Computed values

Q: What does r2SCAN with spin–orbit coupling give for conduction electrons in Cs₂PdH₄ [P4₂/mnm]?
A: The thermopower at 900 K for a doping level of 1e+18 cm⁻³ is -721 μV/K, the thermopower at 900 K for a doping level of 1e+19 cm⁻³ is -523 μV/K, the thermopower at 900 K for a doping level of 1e+20 cm⁻³ is -327 μV/K and the thermopower at 900 K for a doping level of 1e+21 cm⁻³ is -146 μV/K.

Q: What does DFT-r2SCAN give for Ta₈Rh [I4/mmm]?
A: The a-axis plasma energy is 4.2 eV and the plasma frequency ω_p along c is 6.6 eV.